DFT results

Within B3LYP-D4/C-PCM with 12 explicit outer waters, the [Co(H3SiO4)(H2O)5]²⁺ complex in water (octahedral, singlet, ligand bound by 1 O, protonated at O ×3; ligand, in any protonation state: silicate) is found to have a mean cobalt–ligand oxygen bond length of 1.855 angstrom, a mean Co–O(aqua) distance of 1.937 angstrom, a number of hydrogen bonds accepted from the solute by outer-shell water molecules of 11 and a number of hydrogen bonds donated to the solute by outer-shell water molecules of 3.